DFT results

orthorhombic Rh₃Pt₃Sn₂ (Pmmm) by r²SCAN → formation energy per atom -0.36 eV atom⁻¹